DFT results

Calculations on orthorhombic FeAl3Si2(001) deposited on cubic RuAl(100) with r2SCAN+rVV10 yield a work of separation of 6.29 J/m², a shortest distance across of 2.39 Å and a contact potential of 0.124 eV.

Calculations on the ζ-Fe2N-type Mo2C(110)–Mg(0001) interface with r2SCAN+rVV10 yield a work of separation of 2.85 J/m², a work of adhesion (at most twice the metal's surface energy) of 1.33 J/m², a contact angle of 0 degrees and a spacing of 1.70 Å.

With r2SCAN+rVV10, we obtain for cubic Ti3AlC(100) deposited on trigonal Ta2C(01-11) a work of separation of 4.40 J/m², a shortest distance across of 2.16 Å and a contact potential of -0.148 eV.

Calculations on the β-YF3-type YF3(111)–Ag(001) interface with r2SCAN+rVV10 (remark: this method failed a lab check: a work of adhesion's change between two substrates) yield a work of separation of 0.480 J/m², a work of adhesion (at most twice the metal's surface energy) of 0.475 J/m² and a contact angle of 129 degrees.

Calculations on Fm-3m Cu(100) on P41212 TeO2(101), fit 2 with r2SCAN+rVV10 (remark: this method failed a lab check: work of separation) yield a work of separation of 0.982 J/m².

With r2SCAN+rVV10, we obtain for rhombohedral Sb2Te3(0001) deposited on cubic GaP(111)B, fit 2 a work of separation of 0.758 J/m², a shortest distance across of 2.48 Å and an interface dipole of -0.691 eV.

With r2SCAN+rVV10, we obtain for Pm-3m RuAl(100) on Pm-3m Ti3InN(100) a work of separation of 7.22 J/m², a shortest distance across of 2.05 Å and a contact potential of 0.951 eV.

Calculations on hexagonal WC(10-10) deposited on rhombohedral CaCN2(01-12) with r2SCAN+rVV10 (remark: this method failed a lab check: work of separation) yield a work of separation of 0.859 J/m².

With r2SCAN+rVV10, we obtain for cubic FeNi3(110) deposited on trigonal HfTe2(0001) a work of separation of 1.50 J/m², a shortest distance across of 2.52 Å and a contact potential of -0.404 eV.

Calculations on F-43m GaAs(110) on Fm-3m PbSe(100) with r2SCAN+rVV10 yield a work of separation of 0.358 J/m², a shortest distance across of 2.51 Å and an interface dipole of 0.390 eV.

With r2SCAN+rVV10, we obtain for cubic InAs(110) deposited on orthorhombic GeS(100) a work of separation of 0.322 J/m², a shortest distance across of 3.11 Å and an interface dipole of -0.0112 eV.

With r2SCAN+rVV10, we obtain for P6/mmm FeSn(10-10) on R-3m SrCN2(11-20) (remark: this method failed a lab check: work of separation) a work of separation of 0.730 J/m².